Simulation summary

When the reaction O-H* + SnCl4 → O-SnCl3* + HCl (first ligand exchange) on α-cristobalite SiO2(101) with 4.9 single silanols per nm² (1.63 nm² cell) is calculated with HSE06-D3(BJ)//r²SCAN+rVV10 (remark: not checked against measurements), the adsorption energy E_ads of the reactant (negative = exothermic) is -0.69 eV, the reaction energy from separated reactants to separated products is 0.17 eV, the E_rxn at the preferred site among those considered (non-interacting reactants to non-interacting products) is 0.18 eV, the energy of the adsorbed products relative to the separated reactants, prior to desorption is -0.23 eV and the desorption energy of the gaseous byproduct is 0.40 eV.